DFT-LDA gives TaMoS₂Se₂ (#156) (remark: doubtful) an electronic density of states near the Fermi level (within about 0.4 eV) of 0.357 states/eV per atom.
SevenNet-l3i5 (machine-learned potential) predicts that Bi on the Ta site (Bi(Ta)) in TaNb₂C₃ (#10) (1 in every 4 substituted) has a substitution energy of 7.6 eV.
GGA-PBE predicts that a (001) slab of MnVO₄ (#14) (film 9.8 angstroms in thickness) has a WF of 5.4 eV.
GGA-PBEsol gives As on the Ge site (As(Ge)) in Si₂CGe (#115) (1 in every 8 substituted) an a of 3.482 Å, a unit-cell parameter c of 9.947 Å, an average distance from the dopant site to its 4 nearest neighbors of 2.342 Å and a volume change per atom of -0.165 %.
HSE06@PBE predicts that a (001) slab of ZnSnO₃ (#12) (film 7.7 angstroms in thickness) has a calculated electronic band gap of 3.1 eV. In experiments on ZnSnO3 (phase not stated), the band gap is 3.5 eV (1e+20 carriers per cm³).
r2SCAN+rVV10 gives an atomically thin sheet of InS (#194) (2-layer-thick film) a harmonic mean of the directional hole effective masses of 4.593 m_e.
r2SCAN+D4 gives a (100) slab of Ga₅NP₃As (#44) (film 5.6 angstroms in thickness) a VBM depth below vacuum of 5.0 eV.
GGA-PBE predicts that a (112̄0) slab of Ag₂Cu₂Al (#160) (film 4.2 angstroms in thickness) (remark: doubtful: it includes the strain energy of another functional's geometry) has a surface energy of 1.0 J/m^2.
GGA-PBEsol predicts that the (101) surface of Ta2Si (I4/mcm) (5.9 Å film) (remark: doubtful: it includes the strain energy of another functional's geometry) has a surface energy of 3.0 J/m^2.
GGA-PBE predicts that a (010)-oriented slab of FeSb₂ (thickness of about 13 Å, with substitution of the outermost Sb by Sn) has a WF of 4.0 eV.
GGA-PBE gives the neutral Ag vacancy (V(Ag)) in cubic Ag₂O (#224) (24-site supercell) an average outward displacement of the defect's nearest neighbors of -0.131 Å and a maximum host-atom displacement Δr_max of 0.131 Å.
PBE0@PBE gives the (110) surface of thortveitite-type Cd2As2O7 (C2/m) (16.7 Å film) a calculated E_g^dir of 4.476 eV.
GGA-PBEsol predicts that the neutral As vacancy (Vac(As)) in Ca₃VCAs₂ (#187) (28-site supercell) has an electronic density of states near the Fermi level (within about 0.4 eV) of 0.621 states/eV per atom, a degree of spin polarisation around E_F of 26.47 %, a total spin magnetic moment of the cell of 8.448 Bohr magnetons and a maximum spin magnetic moment on a single atom of 1.971 Bohr magnetons.
GGA-PBEsol gives WMo2 (I4/mmm) an electronic density of states near the Fermi level (within about 0.2 eV) of 0.567 states/eV per atom.
GGA-PBEsol predicts that a (112̄0) slab of ordered Hg₀.₅Cd₀.₅S₀.₅Te₀.₅ (#156) (film 4.4 angstroms in thickness) has a VBM depth below vacuum of 5.6 eV.
r²SCAN gives the neutral Ge vacancy (V(Ge)) (site 4 of 5) in Ge₅C (#2) (24-site supercell) an electronic density of states near the Fermi level (within about 0.4 eV) of 0.238 states/eV per atom.
HSE06@PBE predicts that Si₅C₃Ge₂ (#5) has a calculated E_g^dir of 1.172 eV.
DFT-LDA predicts that AlGaAs2 (Cm) has an E_f of -0.4 eV per atom.
GGA-PBEsol predicts that CoNiAs₂ (#164) has an electronic density of states near the Fermi level (within about 0.2 eV) of 0.685 states/eV per atom and an average v_F of 4.442 10⁵ m/s.
PET-MAD-S 1.6 (machine-learned potential) predicts that Al on the Ga site (Al(Ga)) in GaBAs₂ (#160) (1 in every 7 substituted) has a substitution energy of -0.1 eV.
BLYP predicts that a (001) slab of CrTe (#225) (film 8.6 angstroms in thickness) has a WF of 3.5 eV.
DFT-LDA gives the (010) surface of La2HgPbSi2 (Imm2) (6.8 Å film) (remark: doubtful: it includes the strain energy of another functional's geometry) a surface energy of 0.9 J/m^2.
DFT-LDA predicts that an atomically thin sheet of Ge₃Si₃P₄As₂ (#8) (1-layer slab) (remark: doubtful) has an electron affinity of 4.2 eV.
r2SCAN+D3(BJ) predicts that a sheet of TaSnS2Se2 (Pm) (2 layers) has a mean nearest-neighbour distance of 2.523 Å, a height difference Δz between the highest and lowest atoms of 8.964 Å and an average spacing between neighboring layers of 5.991 Å.